- Ga2SeS (P3m1): DD-PBE0 calculated energy gap 2.38 eV
- CdBe2S2Se (Imm2), -1.6% uniaxial strain along [100]: DD-r²SCANH calculated energy gap 2.99 eV
- W3TiB4 (Pmm2): HISS calculated energy gap 0.00 eV
- AlSc6N7 (R-3): r²SCAN+rVV10 calculated energy gap 0.55 eV
- Cu2ZnSnSe3S (Cm), on the lattice of Cu2CdSnSe3S: DFT-HSE06 calculated energy gap 0.69 eV; vs experiment: Cu2ZnSn(S0.25Se0.75)4 (alloy, kesterite, I-4): optical gap = 1.1 eV (film, solar cell absorber, S/(S+Se) ratio by EDS, external quantum efficiency)
- Zn2ScLa (P4/mmm): DFT-HSE06 calculated energy gap 0.00 eV
- AlB4N5 (Imm2), biaxial ε_∥ = -1%, (001) plane: DFT-PBEsol calculated energy gap 2.96 eV
- Mg3STe2 (P-3m1), +1% biaxial strain in the (10-10) plane: DFT-HSE06 calculated energy gap 0.99 eV